Computed values

DFT-PBEsol gives BaCaMn₄As₄ [Pm] (ε_biax = +2% in the (001) plane) a longest distance from Ca to its first shell of neighbours of 3.241 Å and a strain normal to the (001) plane of -1.165 %.
DFT-r2SCAN predicts that Ca₄TeSF₄ [Cmmm] (+2.4% uniaxial deformation along [010]) has a longest distance from Ca to its first shell of neighbours of 2.340 Å and a mean transverse strain of -0.468 %.
DFT-r2SCAN gives Ca₂Pt₂GaSn₃ [Cm] (at 1 gigapascals) a longest distance from Ca to its first shell of neighbours of 3.833 Å and a change in volume of -1.444 %.
DFT-HSE06 predicts that Ca₄Sn₂S₃O₅ [Pm] (ε_biax = +0.5% in the (001) plane) has a longest distance from Ca to its first shell of neighbours of 2.796 Å and a strain normal to the (001) plane of -0.370 %.
DFT-r2SCAN gives Ca₂N₂Br [C2/c] (ε_biax = -0.5% in the (010) plane) a longest distance from Ca to its first shell of neighbours of 2.700 Å and a strain normal to the (010) plane of 0.459 %.
DFT-r2SCAN gives SrCaPd2Al4Si2 [C2] (-2.4% biaxial strain in the (100) plane) a longest distance from Ca to its first shell of neighbours of 3.514 Å and a strain normal to the (100) plane of 2.509 %.
DFT-r2SCAN predicts that CaAg₂ [Imma] (ε_biax = -2% in the (001) plane) has a longest distance from Ca to its first shell of neighbours of 4.061 Å and a strain normal to the (001) plane of 2.290 %.
DFT-r2SCAN predicts that BaCaGeS₄ [P2₁/m] (-2% uniaxial deformation along [100]) has a longest distance from Ca to its first shell of neighbours of 2.961 Å and a mean transverse strain of 0.520 %.
DFT-r2SCAN predicts that BaCaPb [Pnma] has a longest distance from Ca to its first shell of neighbours of 3.336 Å.
DFT-HSE06 gives Ca₂SnO₄ [Pbam] (ε_biax = -1.5% in the (001) plane) a longest distance from Ca to its first shell of neighbours of 2.746 Å and a strain normal to the (001) plane of 0.905 %.
DFT-r2SCAN gives Ca₂In [Pnma] a longest distance from Ca to its first shell of neighbours of 4.033 Å.
DFT-HSE06 predicts that CaN₆ [Fddd] (ε_biax = -2.4% in the (100) plane) has a longest distance from Ca to its first shell of neighbours of 2.615 Å and a strain normal to the (100) plane of 1.769 %.
DFT-r2SCAN gives SrCaY₄O₈ [Amm2] a longest distance from Ca to its first shell of neighbours of 2.309 Å.
DFT-r2SCAN gives Ba2CaAu [Pmmn] (-2.4% biaxial strain in the (100) plane) a longest distance from Ca to its first shell of neighbours of 2.952 Å and a strain normal to the (100) plane of 2.162 %.
DFT-r2SCAN gives SrCaPdNiAs₄ [P1] a longest distance from Ca to its first shell of neighbours of 3.500 Å.
DFT-r2SCAN predicts that CaRu₂S₅O [Cm] (-2% uniaxial deformation along [100]) has a longest distance from Ca to its first shell of neighbours of 2.216 Å and a mean transverse strain of 0.689 %.
DFT-r2SCAN predicts that NaCa₂Ga₄ [Immm] has a longest distance from Ca to its first shell of neighbours of 3.939 Å.
DFT-r2SCAN predicts that SrCaMg₂Ag₄ [Pmm2] (ε_biax = +2.4% in the (010) plane) has a longest distance from Ca to its first shell of neighbours of 3.999 Å and a strain normal to the (010) plane of -1.841 %.
DFT-r2SCAN predicts that SrCaMg₂Zn₂Ge₄ [C222] (-1% uniaxial deformation along [001]) has a longest distance from Ca to its first shell of neighbours of 3.528 Å and a mean transverse strain of 0.304 %.
DFT-PBEsol gives Ca₄FeNi₂C₅ [C2/m] (ε_biax = +1.5% in the (001) plane) (remark: not the ground state) a longest distance from Ca to its first shell of neighbours of 3.202 Å and a strain normal to the (001) plane of -1.696 %.
DFT-HSE06 gives CaZrSiGeO7 [P1] (-1.6% biaxial strain in the (001) plane) a longest distance from Ca to its first shell of neighbours of 2.652 Å and a strain normal to the (001) plane of 1.332 %.
DFT-r2SCAN predicts that Ca₃Ag₄In₂ [C2/m] (-2.4% uniaxial deformation along [100]) has a longest distance from Ca to its first shell of neighbours of 3.754 Å and a mean transverse strain of 0.811 %.
DFT-r2SCAN gives Ca₂Ga₂O₅ [Ima2] (ε_biax = +1% in the (001) plane) a longest distance from Ca to its first shell of neighbours of 2.563 Å and a strain normal to the (001) plane of -0.688 %.
DFT-r2SCAN predicts that CaCuO2 [Cmmm] (at 12 GPa) has a longest distance from Ca to its first shell of neighbours of 2.449 Å and a change in volume of -7.904 %.
DFT-HSE06 predicts that CaNaAuGeS₄ [C2] (ε_biax = -3% in the (010) plane) has a longest distance from Ca to its first shell of neighbours of 3.661 Å and a strain normal to the (010) plane of 2.288 %.
DFT-r2SCAN gives CaAu5Si2 [Immm] (-0.5% uniaxial strain along [010]) a longest distance from Ca to its first shell of neighbours of 3.857 Å and a mean transverse strain of 0.206 %.
DFT-r2SCAN predicts that Ca₄Bi₄O₈IBr₃ [Cm] (ε_biax = -1.5% in the (010) plane) has a longest distance from Ca to its first shell of neighbours of 2.329 Å and a strain normal to the (010) plane of 0.668 %.
DFT-r2SCAN gives CaSc₂O₄ [Pnma] (+4.5% uniaxial deformation along [010]) a longest distance from Ca to its first shell of neighbours of 2.645 Å and a mean transverse strain of -1.126 %.
DFT-HSE06 predicts that Ca₂MoO₅ [C2] (ε_biax = -0.75% in the (001) plane) has a longest distance from Ca to its first shell of neighbours of 2.630 Å and a strain normal to the (001) plane of 0.509 %.
DFT-r2SCAN gives BaCa₂Sn [Cmcm] (ε_biax = +0.8% in the (001) plane) a longest distance from Ca to its first shell of neighbours of 3.279 Å and a strain normal to the (001) plane of -1.071 %.
DFT-r2SCAN gives Ca₃Y [Cmmm] (at 6 gigapascals) a longest distance from Ca to its first shell of neighbours of 4.112 Å and a change in volume of -18.89 %.
DFT-r2SCAN gives CaFeOTe [P2₁/m] (ε_biax = -1% in the (001) plane) a longest distance from Ca to its first shell of neighbours of 2.302 Å and a strain normal to the (001) plane of 0.298 %.